We ran GW (G0W0 from PBE) on Ca₃Ga₂O₆ [I4/mmm, #139] and found that its median energy of optical transitions is 10.26 eV.

We ran DFT-r2SCAN on Ag₅Cu₃ [P2/m, #10] (+0.8% isotropic strain within the (001) plane) and found that its density of states N(E) averaged over approximately EF ± 0.2 eV is 0.301 states/eV per atom, its energy relative to the unstrained structure is 0.897 meV/atom and its mean in-plane stress σ∥ (positive = tensile) is 1.070 GPa.